Simulation summary

reaction Ru(Me-amd)2(CO)2* + O* → Ru(CH3NC(CH3)NCH2)(Me-amd)(CO)2* + OH* on Ru(0001), Me-amd: N,N'-dimethylacetamidinate; rev-vdW-DF2; C-H distance in the transition state (breaking bond) 1.46 Å; H-O distance in the transition state (forming bond) 1.27 Å; magnitude of the transition state's imaginary frequency (rigid slab) 1426 cm-1; net Bader charge on the adsorbate in the transition state -1.67 e; zero-point correction to the forward barrier -0.17 eV